Simulation summary

DFT-r2SCAN gives rhombohedral Cs5F8Rb3 [R-3m, rhombohedral] a density of states effective mass for electrons of 0.44 mₑ, an effective density of states in the conduction band at 300 K of 7.4e+18 cm^-3, a spacing of the two lowest CBs of 0.16 eV, an effective mass of holes of 2.4 mₑ, a valence band DOS mass of 12 mₑ and a valence band effective density of states N_v at 300 K of 1e+21 cm^-3. r²SCAN+rVV10 gives RbCdInP2 [C2/m] a density of states effective mass for electrons of 0.18 mₑ, an effective density of states in the conduction band at 300 K of 1.8e+18 cm^-3, a spacing of the two lowest CBs of 0.86 eV, an effective mass of holes of 0.72 mₑ, a valence band DOS mass of 1.9 mₑ and a valence band effective density of states N_v at 300 K of 6.5e+19 cm^-3.